* reaction Ru(cymene)(tmm)* → Ru(tmm)* + cymene* on Ru(0001) precovered with 7.5 O per nm², 1.59 nm² cell, cymene: p-cymene, tmm: trimethylenemethane: harmonic transition-state theory on r2SCAN+rVV10//rev-vdW-DF2 (remark: the same calculation in rev-vdW-DF2 missed its lab check on clean surfaces' barriers; the path may rise further; any barrier to entering the layer is left out; only an estimate, as no saddle converged; may be too fast, as any rise to the separated fragments isn't counted) log10 of the reactive sticking probability at 300 °C, assuming no blocking by the layer -2.7
* H/Si0.5Ge0.5(100)-(2×1) with two H per dimer, one on each atom, surface Si atom (bonded to H, Si and Ge, and to N of the adsorbate; level with the adsorbate-free surface's top heavy atom) beside reacted Al(NMe2)3 (inserted into a surface Ge-Si bond), coverage 0.82 per nm²: r2SCAN on r2SCAN+rVV10 geometries (remark: one random arrangement of the alloy; other products may be lower) Bader effective charge of silicon in the ground state 1.25 e, final-state Bader charge of Si, including the core-hole charge 0.45 e
* SiH3SiH2* on Si-terminated NbSi2(10-12) precovered with 13.7 Si*/nm², 1.53 nm² cell: rev-vdW-DF2 (remark: the layer has a lower arrangement that the search missed) shortest bond from adsorbate Si to surface Si 2.35 angstrom, maximum Si–H bond distance in the adsorbate 1.50 angstrom, Si–Si bond length in the adsorbate 2.35 angstrom
* Al on Si's site with added H near the interface of nitrided SiO2 on 4H-SiC(11-20), 2.1 Å into the 4H-SiC from interface 1: TASK (remark: one site in one model; a metastable level in HSE06; the passivant doesn't stay bonded at the defect; its depth differs with its charge; the same calculation in HSE06 missed its lab check) defect level (-1/-2) above EV of 4H-SiC 1.80 eV
* wurtzite InN, tantalum-for-indium substitution (TaIn), charge +2, no free-carrier scattering, 1e20 defects/cm³, averaged over directions: HSE06 (partly with r2SCAN force constants) + T-matrix and Boltzmann transport (remark: the same calculation in r2SCAN missed its lab check on dopants that give free carriers; the defect's scattering is probably a little low; from a small supercell, whose images affect the defect strongly) lattice contribution to thermal conductivity at 300 K including boundary scattering with Lb = 20 nm 10.7 W/m-K, lattice contribution to thermal conductivity at 300 K including boundary scattering with Lb = 100 nm 25.0 W/m-K, lattice contribution to thermal conductivity at 300 K including boundary scattering with Lb = 1000 nm 48.3 W/m-K
* amorphous gallium zinc oxide with an atomic Ga:Zn ratio of 1:2, O atom (bonded to 2 Ga and 2 Zn; 3.96 Å from the defect) at interstitial H (charge -1; as a hydroxyl; nearest metals Ga at 2.3 Å, Zn at 2.4 Å, Zn at 2.6 Å, Zn at 2.7 Å and Zn at 3.0 Å): r2SCAN (remark: not checked against measurements; a learned potential made the glass; metals trap two of the electrons, and in HSE06 such forms are almost never as stable as charge +1; includes a lasting rearrangement of the glass; without the cell's charged background, about 0.2 eV higher per unit of positive charge; with the core hole its sign may differ) initial-state contribution to the O 1s binding energy shift from the average over O atoms in the defect-free film 0.68 eV, change in the atom's initial-state O 1s binding energy on introducing the defect -0.14 eV
* cubic C (Fd-3m), substitutional rhodium (RhC), net spin 0 μB at charge +1 and 1 μB at charge 0: DD-r2SCAN (+1/0) thermodynamic transition level above the valence band edge 3.01 eV, (+1/0) thermodynamic transition level below the conduction band edge 2.58 eV
* amorphous InGaZnO4 of low density (5.24 g/cm³), O atom (of a hydroxyl; neighbours In at 2.13 Å (which has 5 O), In at 2.19 Å (6 O); H at 0.987 Å; 0.99 Å from the defect) at interstitial H (charge +1; as a hydroxyl; nearest metals In at 2.6 Å, In at 2.6 Å, In at 2.9 Å, Ga at 3.1 Å and In at 3.1 Å), 1 eV broadening, energy scale calibrated to ZnO's measured peak: r2SCAN with half a core hole (remark: such values missed their lab check; a learned potential made the glass) oxygen K-edge XAS onset (0.25 Mb cross-section threshold) 532.91 eV, O K-edge XAS centroid (528–548 eV) 539.92 eV, energy of the 1st of 2 peaks in the oxygen K-edge X-ray absorption spectrum 535.6 eV, hν at the 2nd of 2 O K-edge absorption maxima 540.0 eV
* w-AlN, complex formed by a silicon-for-aluminum substitution and the aluminum vacancy (SiAl–VAl), charge 0, spin 1, about C1 symmetry, nucleus: Al with 4 N at 1.86 to 1.92 Å, 5.03 Å from the atom with the most spin: HSE06 (remark: the isotropic part lacks core polarization) smallest-magnitude principal component of A(²⁷Al) -13.7 MHz, intermediate-magnitude principal component of A(²⁷Al) -15.5 MHz, aluminum-27 A-tensor principal value with the largest magnitude -15.7 MHz
* thermal ALD of RuSi using RuH2(PF3)4 followed by SiH4 and then H2 on Ru/Si-terminated CsCl-type RuSi(110), doses: 10 Pa for 2 s then 100 Pa for 10 s then 100 Pa for 10 s, with 5 s purges: a mean-field microkinetic model on optB88-vdW//rev-vdW-DF2 (worse than guessing on published processes) (remark: this model missed its lab check; growth from the precursor alone may be false; self-limited growth, off the film's composition; the precursor alone deposits more if its residues can form a compound; growth that counts as self-limited may still rise with the dose) net growth per cycle of ruthenium at a deposition temperature of 400 °C 16 atoms/nm², net growth per cycle of silicon at a deposition temperature of 400 °C 24 atoms/nm²
* amorphous indium gallium zinc oxide with an atomic ratio of In:Ga:Zn = 10:1:1, O atom (bonded to 2 In and 1 Zn; to 3 In and 1 Zn without the defect; 3.00 Å from the defect) at interstitial H (charge +1; as a hydroxyl; nearest metals In at 2.6 Å, In at 2.6 Å, Zn at 2.7 Å, In at 2.8 Å and In at 3.3 Å): LAK on r2SCAN geometries (remark: such values missed their lab check; a learned potential made the glass) ¹⁷O quadrupolar coupling constant C_Q 4.17 MHz
* oxidation of the Si–H bond in the SiGe cluster model SiH2(GeH3)–H by H2SO5 in aqueous solution, 3 further explicit waters, etchant at 1 mol/L, its parts already together, one-step oxidation: ωB97M-V/C-PCM//B3LYP-D4 (remark: this method missed its lab check; probably too high, as this functional overestimates saddles with a long O-O bond) ΔG‡ vs separated reactants (Si–O and H–O formation, Si–H and O–O cleavage, transfer of 2 H, 25 °C) 158.2 kJ/mol
* surface-hydroxylated m-HfO2(-111) (2.3 OH_t and 2.3 OH_br per nm²), C atom (bonded to O and Cr; one of 5 alike) of intact adsorbed Cr(CO)6, coverage 0.76 per nm²: r2SCAN on r2SCAN+rVV10 geometries (remark: a bond of the surface opens) Bader effective charge of carbon in the ground state 0.89 e, initial-state ΔBE(C 1s) range across like atoms (max − min) 0.50 eV
* interstitial H near the interface of SiO2 on the polar faces of Al0.25Ga0.75N, 3.6 Å into the amorphous SiO2 from interface 1, the metal face, (0001), of Al0.25Ga0.75N against SiO2, bonded to 1 O at charge +1, bonded to 1 Si at charge -1: HSE06 (remark: one site in one model; the defect moves or rebonds away from this site; this method missed its lab check) Fermi contact coupling of 17O at the atom carrying the most spin, charge state 0 -30.1 MHz
* clean β-Ga2O3 (010) surface, ordered monolayer of the sulfonic acid C6H6O3S (R-SO3H → RSO3* + H*, R = phenyl, H* on a surface anion), 4.37 molecules per nm², 3 per cell: r2SCAN+rVV10 on rev-vdW-DF2 geometries (remark: this kind of calculation missed its lab check; such changes were mostly too negative) WF shift vs. uncoated substrate (flat-band vacuum-level step) -1.78 eV
* theta-Al2O3, complex formed by a silicon-for-aluminum substitution and a silicon-for-aluminum substitution (SiAl–SiAl), in its lowest form at each charge: DD-r2SCAN (remark: not checked against measurements) Ω_rel at q = 0 -1.9 Å^3, biaxial strain coefficient of the formation energy, (001) plane, tensile strain positive, charge state q = 0 90 meV/%, strain derivative of the defect formation energy under uniaxial tension along [100], charge state 0 -81 meV/%
* otherwise H-saturated Si(110), reaction SnCl4(g) → SnCl3* + Cl* (dissociative adsorption) at two top atoms that face each other across a trough (bare Si and bare Si), 1.25 nm² cell: RPBE//r2SCAN+rVV10 (remark: not checked against measurements) overall reaction energy, from the separated reactants to the product -2.04 eV
* zincite (OZn), complex formed by a gallium-for-zinc substitution and the oxygen vacancy (GaZn–VO), net spin 1 μB at charge +2 and 0 μB at charge +1: DD-r2SCAN + one-dimensional multiphonon theory with HSE06 coupling (remark: one charge is never the lowest (negative U); the pair isn't bound at some charges; such values missed their lab check badly, and real capture can be far faster) electron capture cross section by direct multiphonon emission at 300 K for the defect in charge state +2 1.7e-14 cm²
* wurtzite GaN (P63mc), complex formed by a beryllium-for-gallium substitution and a manganese-for-gallium substitution (BeGa–MnGa), charge +1, spin 1, about Cs symmetry, nucleus: Ga with 4 N at 1.93 to 2.02 Å, 3.2 Å from the atom with the most spin, mean of 2 alike: DD-PBE0 on HSE06 geometries CQ(⁶⁹Ga) 22.8 MHz, Voronoi spin population of the atom 0.007 electrons
* bare WC(0001), ending in W, ordered monolayer of the amine C8H19N (R-NH2 → RNH2*, R = octyl), 5.47 molecules per nm², 2 per cell: rev-vdW-DF2 (remark: this kind of calculation missed its lab check) monolayer thickness d between the uppermost atoms of the uncoated substrate and of the molecules, neglecting H 11.7 angstrom
* Rh (Fm-3m), cleavage through a sheet of Cr on Rh sites in the (111) plane, 4.0 Cr per nm² or 1 per 4 primitive cells of the plane, neutral cell, cut between atomic planes 2.19 Å apart: r2SCAN+rVV10 on r2SCAN geometries (remark: not checked against measurements; r2SCAN probably overstates the clean faces' magnetism) relaxed cleavage energy (sum over both faces) 5.34 J/m²
* β-Si3N4(0001) with 6.0 NH2 and 6.0 NH per nm², reaction N-H* + N-Ga(NH2)2* → (N)2Ga(NH2)* + NH3 (condensation; following N-H* + GaMe3 → N-GaMe2* + CH4 and then N-GaMe2* + NH3 → N-GaMe(NH2)* + CH4 and then N-GaMe(NH2)* + NH3 → N-Ga(NH2)2* + CH4; the grafted Ga is bonded to one N and one NH2 of the surface), 1.50 nm² cell: RPBE//r2SCAN+rVV10 (remark: not checked against measurements; a higher saddle may lie on the way; the saddle covers only part of the step) barrier height ΔE‡ 0.68 eV, reverse energy barrier from the product state before desorption 0.61 eV
* hexagonal La2O3, complex formed by a zirconium-for-lanthanum substitution and an interstitial hydrogen atom (Zr_La–H_i), charge 0, C1 but nearly Cs symmetry, atom: the defect's H, with 6 La and 6 O as neighbours: r2SCAN (remark: the structure may be metastable in r2SCAN) on-site force constant along the stiffest axis (all other atoms fixed) 4.15 eV/Å², intermediate principal value of the onsite force-constant tensor Φii (all other atoms clamped) 3.05 eV/Å², smallest eigenvalue of the on-site force-constant matrix with all other atoms held fixed 2.28 eV/Å², decrease in harmonic zero-point energy on replacing hydrogen with deuterium 49 meV
* MgO (Fm-3m), Ga on Mg's site next to a vacancy of Mg, charge +1, spin 1, about C2v symmetry, nucleus: Mg with 6 O at 2.06 to 2.14 Å, 2.14 Å from the atom with the most spin, mean of 4 alike: r2SCAN on HSE06 geometries (remark: the isotropic part lacks core polarization) isotropic hyperfine constant a(²⁵Mg) 1.02 MHz, axial component b of the ²⁵Mg hyperfine tensor (A∥ = A_iso + 2b) -0.07 MHz